DFT results

Calculations on Al3V3N8 (R-3m) (-3% biaxial strain in the (0001) plane) with PBE yield an E(ε) − E(0) of 24.35 meV per atom and an average of the two in-plane principal stresses (tension taken as positive) of -13.30 GPa.
Calculations on TiSSe (P3m1) with PBE+D3(BJ) yield a density ρ of 4.543 g/cm3, a mean NN distance of 2.450 Å, a cell parameter a of 3.417 Å, a lattice parameter c of 5.745 Å and a ⟨dNN⟩ (Ti site, 6-fold coordination) of 2.476 Å.